Computed values

1. trigonal GaIn₂P₃ (space group P3m1, No. 156): hybrid DFT (HSE06) calculated electronic band gap 1.07 eV
2. tetragonal CeOPRu (space group P4/nmm, No. 129), at 5 GPa: DFT (LDA) volume per atom 14.7 Å^3/atom
3. HoFe6Al6 (space group Immm): DFT (PBE) volume per atom 14.0 Å^3/atom
4. trigonal C₄MoSi₃ (space group P3m1, No. 156), +4.5% shear strain between [11-20] and [1-100]: DFT (LDA) mean density of states in a window of roughly ±0.2 eV centred on E_F 0.279 states/eV per atom
5. orthorhombic O₆SbTlZr₂ (space group Amm2, No. 38): DFT (PBE) calculated smallest direct gap 2.707 eV
6. monoclinic Ge₂NiRu (space group P2₁, No. 4), -1.6% biaxial strain in the (010) plane: PET-OMat-S (machine-learned potential) E(ε) − E(0) 4.224 meV/atom, half-trace of the in-plane stress tensor (compression negative) -3.041 GPa
7. CdZnTe2 (space group P3m1): DFT (LDA) (remark: without LO-TO splitting) highest-frequency Γ mode without LO–TO splitting 186 cm-1
8. tetragonal BST50 (space group P4/mmm, No. 123): DFT (PBEsol) effective mass of electrons 0.55 m_0
9. orthorhombic GeSiTa (space group Fdd2, No. 43): DFT (PBEsol) volume per atom 15.2 Å^3/atom
10. tetragonal LaNaO₆Sn₂ (space group P4/mmm, No. 123), at 9 GPa: PET-OMAD-S+D3(BJ) (machine-learned potential) volume per atom 12.4 Å^3/atom
11. orthorhombic LiScZr₂ (space group Pmm2, No. 25), at 6 GPa: DFT (PBEsol) volume per atom 19.6 Å^3/atom
12. tetragonal Ba₂BiO₆Sc (space group P4/mmm, No. 123): DFT (LDA) E_form -2.75 eV/atom
13. tetragonal Al₃La₂O₉Y (space group P4/mmm, No. 123), +0.75% biaxial strain in the (001) plane: DFT (r2SCAN) cell parameter a 3.781 angstrom, lattice parameter c 11.20 angstrom, density ρ 6.136 g/cm³, mean NN distance 2.028 angstrom, shortest Y–neighbor distance in the first coordination shell 2.608 angstrom, longest center-to-vertex distance in the Y coordination polyhedron 2.674 angstrom
14. orthorhombic GeSi (space group Pmma, No. 51): DFT (PBE) G_H 54.44 GPa, VRH Young's modulus 131.3 GPa, Voigt-Reuss-Hill Poisson ratio ν_VRH 0.206, empirically predicted hardness H_V 8.221 GPa, polycrystalline longitudinal sound velocity 6.234 km/s
15. monoclinic Al₂Ba₃HfO₈ (space group Cm, No. 8): rSCAN (remark: doubtful: it includes the strain energy of another functional's geometry) E_form -3.15 eV/atom
16. hexagonal AlBNP (space group P6̄m2, No. 187): PBE+D3(BJ) volume per atom 14.0 Å^3/atom